First-principles data

Calculations on an In atom (bonded to 5 O; to 6 O without the defect; 3.01 Å from the defect) at an O vacancy (charge 0; the missing O was bonded to 2 In and 1 Zn; nearest metals Zn at 1.7 Å, In at 2.1 Å, In at 2.5 Å, Zn at 2.7 Å and In at 3.0 Å) in amorphous In-Zn-O with In:Zn = 5:1 with LAK on r2SCAN geometries (remark: such values missed their lab check, which had only other elements; a learned potential made the glass; it may ionize in a larger cell) yield a quadrupole coupling C_Q of ¹¹⁵In of 174 MHz.
With RPBE, we obtain for a single Nb atom adsorbed on Pt(111) (unreacted with the surface) (remark: the same calculation in r2SCAN+rVV10 missed its lab check) a binding energy against the free atom (positive if bound) of 6.52 eV.
Calculations on the reaction MoOCl3* → MoOCl2* + Cl* on Mo(110) precovered with 10.7 NH per nm² (1.12 nm² cell) with harmonic transition-state theory on r2SCAN+rVV10//rev-vdW-DF2 (remark: the same calculation in rev-vdW-DF2 missed its lab check on clean surfaces' barriers; the layer rearranges into a higher form than its reference, and a lower one may exist; it may split as it lands; may be too fast, as any rise to the separated fragments isn't counted) yield a log10 of the forward rate constant in s⁻¹ (200 °C) of 8.4, a log10 of the forward rate constant in s⁻¹ (300 °C) of 9.1 and a log10 of the forward rate constant in s⁻¹ (400 °C) of 9.6.
Calculations on the etch step *Al + *OH + HCl(g) + H2O(g) → *Al-Cl + H2O(g) + H2O(g) (HCl turning OH into H2O, with H2O as the proton's relay) on (10-10) surface of AlN with one OH bonded to each outermost aluminum atom and one H to each outermost nitrogen atom (periodic slab with a lateral area of 0.93 nm²) with r2SCAN+rVV10 (remark: the saddle covers only a later part of the step; the surface is metastable, as it has a lower form) yield a Al-Cl distance at the transition state (a bond that the reaction forms) of 2.28 Å, a O-H distance at the transition state (a bond that the reaction forms, shorter of two) of 0.96 Å, a O-H distance at the transition state (a bond that the reaction forms, longer of two) of 0.97 Å, a Cl-H distance at the transition state (a bond that the reaction breaks) of 3.99 Å, a O-H distance at the transition state (a bond that the reaction breaks) of 2.05 Å and a O-Al distance at the transition state (a bond that the reaction breaks) of 2.53 Å.